First-principles data

Formula  Symmetry  System  Theory  Remark  Result
β-lead(II) oxide  Pbcm  oxygen vacancy (V_O)  r²SCAN+rVV10 with HSE06 band edges  further charges may be stable  emission FWHM at 300 K for hole capture in charge state 0 0.39 eV
cubic GaAl3Sb4  P-43m  (1 0 0) slab, a half-occupied layer of GaAl termination above 2 Sb, from the bulk band edges  r²SCAN+rVV10  -  VBM depth below vacuum 4.8 eV